Computed values

Task: estimate the HSE06 (partly with r2SCAN force constants) + T-matrix result for an Ag-on-Ga substitution in ZB GaAs (charge state -2) (remark: not checked against measurements; the defect's scattering is probably a little low; a charged defect's resonance can depend on the cell's size).
Answer: ν_res, lowest resonant scattering frequency of phonons, sharp or broad, from phase shifts 1.6 THz

Task: estimate the HSE06 (partly with r2SCAN force constants) + T-matrix result for a Zn-on-Sn substitution in rutile SnO2 (charge state -2) (remark: not checked against measurements; the defect's scattering is probably a little low; a charged defect's resonance can depend on the cell's size; the change in the bonds probably reaches beyond the atoms calculated).
Answer: ν_res, lowest resonant scattering frequency of phonons, sharp or broad, from phase shifts 4.7 THz

Q: What does HSE06 (partly with r2SCAN force constants) + T-matrix give for an interstitial Mg atom in BN (F-43m, No. 216) (uncharged) (remark: not checked against measurements; from a small supercell, whose images affect the defect strongly)?
A: The ν_res, lowest resonant scattering frequency of phonons, sharp or broad, from phase shifts is 7.2 THz.

Q: What does HSE06 (partly with r2SCAN force constants) + T-matrix give for a Mo-on-Al substitution in alpha-Al2O3 (charge state +3) (remark: not checked against measurements; the defect's scattering is probably a little low; a charged defect's resonance can depend on the cell's size)?
A: The ν_res, lowest resonant scattering frequency of phonons, sharp or broad, from phase shifts is 4.1 THz.

Task: estimate the HSE06 (partly with r2SCAN force constants) + T-matrix result for a B-on-Zn substitution in zinc blende ZnTe (charge state +1) (remark: not checked against measurements; the defect's scattering is probably a little low; a charged defect's resonance can depend on the cell's size).
Answer: ν_res, lowest resonant scattering frequency of phonons, sharp or broad, from phase shifts 2.5 THz

Task: estimate the HSE06 (partly with r2SCAN force constants) + T-matrix result for Ta on Ge's site in diamond-cubic Ge (Fd-3m) (charge +1, Ta relaxed off the site, like an interstitial beside a vacancy) (remark: not checked against measurements; from a small supercell, whose images affect the defect strongly).
Answer: ν_res, lowest resonant scattering frequency of phonons, sharp or broad, from phase shifts 1.8 THz

Q: What does HSE06 (partly with r2SCAN force constants) + T-matrix give for a Zn-on-Mg substitution in B1 MgO (uncharged) (remark: not checked against measurements)?
A: The ν_res, lowest resonant scattering frequency of phonons, sharp or broad, from phase shifts is 5.1 THz.

Q: What does PBEsol (partly with r2SCAN force constants) + T-matrix give for a vacancy on the N sublattice of wurtzite AlN (charge state +1) (remark: not checked against measurements; the defect's scattering is probably a little low; a charged defect's resonance can depend on the cell's size; a lower structure may have been missed; this charge state may not be the stable one)?
A: The ν_res, lowest resonant scattering frequency of phonons, sharp or broad, from phase shifts is 5.1 THz.

Task: estimate the PBEsol (partly with r2SCAN force constants) + T-matrix result for a Fe-on-Si substitution in 4H-SiC (4H polytype, Si(h) site, q = 0) (remark: not checked against measurements; from a small supercell, whose images affect the defect strongly).
Answer: ν_res, lowest resonant scattering frequency of phonons, sharp or broad, from phase shifts 6.9 THz

Task: estimate the PBEsol (partly with r2SCAN force constants) + T-matrix result for an As-on-Zn substitution in wurtzite ZnO (P6_3mc, No. 186) (charge state +3) (remark: not checked against measurements; the defect's scattering is probably a little low; a charged defect's resonance can depend on the cell's size).
Answer: ν_res, lowest resonant scattering frequency of phonons, sharp or broad, from phase shifts 2.3 THz

Q: What does HSE06 (partly with r2SCAN force constants) + T-matrix give for a Cl-on-O substitution in alpha-Ga2O3 (R-3c, No. 167) (charge state +1) (remark: not checked against measurements; the defect's scattering is probably a little low; a charged defect's resonance can depend on the cell's size)?
A: The ν_res, lowest resonant scattering frequency of phonons, sharp or broad, from phase shifts is 3.3 THz.

Task: estimate the HSE06 (partly with r2SCAN force constants) + T-matrix result for an Er-on-Ga substitution in ZnInGaO4 (R3m, No. 160) (ordered cell, neutral defect) (remark: not checked against measurements; the real, disordered material conducts heat much less well).
Answer: ν_res, lowest resonant scattering frequency of phonons, sharp or broad, from phase shifts 3.6 THz

Q: What does PBEsol (partly with r2SCAN force constants) + T-matrix give for an interstitial H atom in zinc blende GaP (F-43m, No. 216) (charge state -1) (remark: not checked against measurements; the defect's scattering is probably a little low; a charged defect's resonance can depend on the cell's size)?
A: The ν_res, lowest resonant scattering frequency of phonons, sharp or broad, from phase shifts is 1.6 THz.

Task: estimate the HSE06 (partly with r2SCAN force constants) + T-matrix result for interstitial H in monoclinic HfO2 (P21/c) (charge +1) (remark: not checked against measurements; the defect's scattering is probably a little low; a charged defect's resonance can depend on the cell's size; the host's anharmonic force constants fit less well than usual).
Answer: ν_res, lowest resonant scattering frequency of phonons, sharp or broad, from phase shifts 8.1 THz

Q: What does HSE06 (partly with r2SCAN force constants) + T-matrix give for interstitial Ar in C (Fd-3m) (neutral) (remark: not checked against measurements; from a small supercell, whose images affect the defect strongly)?
A: The ν_res, lowest resonant scattering frequency of phonons, sharp or broad, from phase shifts is 8.1 THz.

Q: What does HSE06 (partly with r2SCAN force constants) + T-matrix give for an Al-on-In substitution in zinc blende InP (uncharged) (remark: not checked against measurements)?
A: The ν_res, lowest resonant scattering frequency of phonons, sharp or broad, from phase shifts is 3.2 THz.

Q: What does r2SCAN + T-matrix give for an As-on-Zr substitution in monoclinic ZrO2 (charge state -1) (remark: not checked against measurements; the defect's scattering is probably a little low; a charged defect's resonance can depend on the cell's size; the host's anharmonic force constants fit less well than usual)?
A: The ν_res, lowest resonant scattering frequency of phonons, sharp or broad, from phase shifts is 8.3 THz.

Q: What does HSE06 (partly with r2SCAN force constants) + T-matrix give for an interstitial O atom in B3 AlP (charge state -2) (remark: not checked against measurements; the defect's scattering is probably a little low; a charged defect's resonance can depend on the cell's size)?
A: The ν_res, lowest resonant scattering frequency of phonons, sharp or broad, from phase shifts is 5.1 THz.